First-principles data

cubic diamond (carbon), nearest-neighbor Be_C–S_C pair, most stable geometry for each charge state by r2SCAN → V_rel (q = -1, EF = VBM) 11.5 Å3, relaxation volume of the defect with charge -1, electron chemical potential at the CBM 10.7 Å3, min. slope of formation energy vs. (001) biaxial tensile strain across orientational variants of the defect, q = -1, EF = VBM -616 meV/%, (dE_f/dε_∥)_max over orientations, (001) biaxial strain, tension positive, q = -1, EF = E_VBM -559 meV/%, dE_f/dε for uniaxial stress ∥ [110] (ε > 0 in tension, q = -1, EF = E_VBM, min. over orientations) -313 meV/%, max. dE_f/dε over orientations (uniaxial stress ∥ [110], tensile ε > 0, q = -1, EF = E_VBM) -238 meV/%
monoclinic hafnium oxide, nearest-neighbor C_O–La_Hf pair, most stable geometry for each charge state by DD-r²SCAN (remark: not checked against measurements) → V_rel (q = -2, EF = VBM) 22.3 Å3, relaxation volume of the defect with charge -2, electron chemical potential at the CBM 19.8 Å3